Calculated properties

crystal & case & theory & remark & result \\
\hline
OH-terminated amorphous InGaZnO$_{4}$ (6.9 OH nm⁻²) & C atom (in C2H5; bonded to 2 H and C, and to Ga of the surface) of reacted AlEt3 (split into C4H10Al (on O) and C2H5 (on Ga)), θ = 0.86 nm⁻² & HSE06 ΔSCF on r2SCAN+rVV10 geometries & not checked against measurements; one small patch, and a learned potential made the glass; the surface is metastable, as it has a lower form; other products may be lower & binding-energy shift ΔE$_{B}$ of the C 1s level relative to C with 2 H, C and Al as neighbors in gaseous Et3Al -0.47 eV \\
slab of Si(100)-(2×1) with each dimer atom capped by one H and HCl subsequently added at an areal density of 3.4 nm⁻² & recoil ejection of Cl from the surface, 4.685 eV primary knock-on atom Cl in the topmost position, 1 Cl–Si bond to the slab, directed along the normal toward vacuum, 1.18 nm² cell, 0 K, one simulation & r2SCAN molecular dynamics & - & normal translational energy E$_{n}$ of Cl at time 10.31 fs 4.06 eV; normal translational energy E$_{n}$ of Cl at time 22.53 fs 2.82 eV; normal translational energy E$_{n}$ of Cl at time 37.93 fs 1.48 eV; normal translational energy E$_{n}$ of Cl at time 59.93 fs 0.27 eV; normal translational energy E$_{n}$ of Cl at time 136.93 fs 0.01 eV \\
methylated amorphous SiO2 (a model of SiOCH), with 2.8 Si-CH3 and 1.4 OH per nm² & bis(2,4-dimethylpentadienyl)ruthenium adsorbed, 1.45 nm² cell & transition-state theory on HSE06-D3(BJ)//r2SCAN+rVV10 & not checked against measurements; one patch of a glass that a learned potential made; the slab may have a lower form & Arrhenius activation energy E$_{a}$,des for desorption of the intact molecule, T = 250 °C 0.88 eV; log10(k$_{des}$/s⁻¹) for molecular desorption at 150 °C 7.5; log10(k$_{des}$/s⁻¹) for molecular desorption at 250 °C 9.6; log10(k$_{des}$/s⁻¹) for molecular desorption at 350 °C 10.9; log10(k$_{des}$/s⁻¹) for molecular desorption at 450 °C 11.9 \\
parallel bilayer of Bi2Se3 on InSe in AbbA CaBcA stacking & stacking sequence read from the bottom up, capital letters denote anions, lattice-matched by strain & optB86b-vdW & not checked against measurements; sensitive to the choice of valence shells & energy relative to AbbA BcAbC stacking -4.12 meV per unit cell; interlayer distance between facing atomic planes 2.885 angstrom \\
one Ti atom on free-standing monolayer h-BN with a single N vacancy & - & r2SCAN+rVV10 & this method missed its lab check; a lower state that displaces an atom of the sheet isn't counted & binding energy at the most stable site, relative to the free atom (positive = bound) 2.79 eV; energy change on moving one Ti atom from the bulk to its most stable site 2.09 eV; energy at the most stable site relative to an adatom on the pristine sheet -1.95 eV \\
interstitial H in non-crystalline In-Zn oxide of metal ratio In:Zn = 1:3 & mean over sites, Fermi level at the conduction band minimum, against ½H$_{2}$ & HSE06 (relaxed in HSE06) & a learned potential made the glass; not checked against measurements & defect formation energy E^f[X^q] for q = +1 -0.81 eV \\
gas-phase reaction HfCl3(OtBu) → HfCl3(OH) + Me2C=CH2 & - & transition-state theory on PBE0-D3(BJ) & not checked against measurements & log10 of the high-pressure-limit rate constant in s⁻¹ at 200 °C -8.7; log10 of the high-pressure-limit rate constant in s⁻¹ at 300 °C -4.7; log10 of the high-pressure-limit rate constant in s⁻¹ at 400 °C -1.9 \\
gas-phase reaction MoOF → MoF + O & - & RPBE//PBE0-D3(BJ) & not checked against measurements & enthalpy of reaction at 298 K 654.8 kJ mol⁻¹ \\